Simulation summary

r²SCAN run on Ca6Ag2Al (Fmmm) finished: Ca 3d partial density of states at the Fermi level per eV per Ca atom = 0.49, Ag 4d partial density of states at the Fermi level per eV per Ag atom = 0.029, Al 3p partial density of states at the Fermi level per eV per Al atom = 0.60
r²SCAN+rVV10 run on NiCoLa₂ (No. 160) finished: La 5d partial density of states at the Fermi level per eV per La atom = 0.92, La 4f partial density of states at the Fermi level per eV per La atom = 0.068, Co 3d partial density of states at the Fermi level per eV per Co atom = 0.69, Ni 3d partial density of states at the Fermi level per eV per Ni atom = 0.38
r²SCAN run on In₂IrNi (No. 123) finished: Ni 3d partial density of states at the Fermi level per eV per Ni atom = 0.41, Ir 5d partial density of states at the Fermi level per eV per Ir atom = 0.34, In 5s partial density of states at the Fermi level per eV per In atom = 0.026, In 5p partial density of states at the Fermi level per eV per In atom = 0.16
r²SCAN run on InZr₃N (No. 127) finished: Zr 4d partial density of states at the Fermi level per eV per Zr atom = 0.65, In 5s partial density of states at the Fermi level per eV per In atom = 0.016, In 5p partial density of states at the Fermi level per eV per In atom = 0.21, N 2p partial density of states at the Fermi level per eV per N atom = 0.064
r²SCAN run on Pd₂Fe₂Hf₃As₄ (No. 6) finished: Hf 5d partial density of states at the Fermi level per eV per Hf atom = 0.23, Fe 3d partial density of states at the Fermi level per eV per Fe atom = 0.27, Pd 4d partial density of states at the Fermi level per eV per Pd atom = 0.077, As 4s partial density of states at the Fermi level per eV per As atom = 0.005, As 4p partial density of states at the Fermi level per eV per As atom = 0.062
r²SCAN run on AlV₈Ta₃ (No. 160) finished: Ta 5d partial density of states at the Fermi level per eV per Ta atom = 0.76, V 3d partial density of states at the Fermi level per eV per V atom = 1.06, Al 3p partial density of states at the Fermi level per eV per Al atom = 0.11
r²SCAN+rVV10 run on Y₅AsTe₅ (No. 12) finished: Y 4d partial density of states at the Fermi level per eV per Y atom = 0.62, As 4s partial density of states at the Fermi level per eV per As atom = 0.003, As 4p partial density of states at the Fermi level per eV per As atom = 0.057, Te 5s partial density of states at the Fermi level per eV per Te atom = 0.002, Te 5p partial density of states at the Fermi level per eV per Te atom = 0.064
r²SCAN run on Sr2Pt2Ga (C2/c) finished: Sr 4d partial density of states at the Fermi level per eV per Sr atom = 0.17, Pt 5d partial density of states at the Fermi level per eV per Pt atom = 0.10, Ga 4s partial density of states at the Fermi level per eV per Ga atom = 0.018, Ga 4p partial density of states at the Fermi level per eV per Ga atom = 0.46
r²SCAN+U run on NiCa₂O₄ (No. 139) finished: Ca 3d partial density of states at the Fermi level per eV per Ca atom = 0.041, Ni 3d partial density of states at the Fermi level per eV per Ni atom = 0.13, O 2p partial density of states at the Fermi level per eV per O atom = 0.75
r²SCAN+rVV10 run on InCeKSe₃ (No. 11) finished: Ce 5d partial density of states at the Fermi level per eV per Ce atom = 0.025, Ce 4f partial density of states at the Fermi level per eV per Ce atom = 4.40, In 5s partial density of states at the Fermi level per eV per In atom = 0.095, In 5p partial density of states at the Fermi level per eV per In atom = 0.067, Se 4p partial density of states at the Fermi level per eV per Se atom = 0.038
r²SCAN run on Y6Rh5Zn (Immm) finished: Y 4d partial density of states at the Fermi level per eV per Y atom = 0.43, Rh 4d partial density of states at the Fermi level per eV per Rh atom = 0.38, Zn 3d partial density of states at the Fermi level per eV per Zn atom = 0.012
r²SCAN run on Fe₄MgP₁₂ (No. 204) finished: Fe 3d partial density of states at the Fermi level per eV per Fe atom = 0.96, P 3p partial density of states at the Fermi level per eV per P atom = 0.16